At the r²SCAN+rVV10 level, the band of the symmetric C-H stretch of CH3 bonded to N (2 modes per cell) at the reacting site after the step O-SiMe3* + Sn(NMe2)4 → O-Sn(NMe2)3* + SiMe3(NMe2) (earlier: SiMe3(NMe2) binds at O-H and loses NMe2 as HNMe2) on Q³ α-cristobalite SiO₂(101) surface (4.9 SiOH nm⁻²) (1.6 nm² cell) (remark: the product may have lower forms) shows a mean length of the stretching bonds of 1.098 Å and a Cartesian force constant between the bond's two atoms (along the bond) of 28.2 eV/Å².

According to DFT (PBEsol), the band of the Mo-Cl stretch of Cl bonded to Mo (mixed with the wag of NH2 bonded to Si; motion of the slab's own bonds; 2 modes per cell) at the reacting site after the step N-H* + MoO2Cl2 → N-MoO2Cl* + HCl on Si(100)-(2×1) with coadsorbed NH₂ and H (one pair per dimer, all NH₂ along one edge of the dimer row) (1.2 nm² cell) (remark: the product may have lower forms) has a mean length of the stretching bonds of 2.269 Å.

At the r²SCAN+rVV10 level, the band of the Hf-F stretch of F bonded to two Hf (mixed with the antisymmetric Hf-F stretch of F bonded to three Hf; the higher in wavenumber of 2 such; 9 modes per cell) on fluorinated monoclinic HfO2(-111), with 18.3 F per nm² (1.3 nm² cell) shows a mean length of the stretching bonds of 2.016 Å, a Cartesian force constant between the bond's two atoms (along the bond) of 12.4 eV/Å² and a share of the named motion in the band of 70 %.